Computed values

crystal; system; method; remark; activation barrier (from the adsorbed state) [eV]; transition-state energy (relative to the separated reactants) [eV]; reverse barrier (from the adsorbed products) [eV]; overall barrier (largest rise from any state to a later one, desorption included) [eV]
α-cristobalite SiO2(101) with 4.9 single silanols per nm²; reaction Ni(CO)4 → Ni(CO)3* + CO (neutral ligand's displacement), 1.63 nm² cell; ωB97M-V//r2SCAN+rVV10; not checked against measurements; 0.98; 0.48; 0.04; 1.10